Simulation summary

Compound & Theory & Remark & Reaction energy E$_{rxn}$, non-interacting separate adsorbates [eV] \\
\hline
RhO* → Rh* + O* on Rh(211) & RPBE//rev-vdW-DF2 & this method puts whole depositions too far uphill & 0.08 \\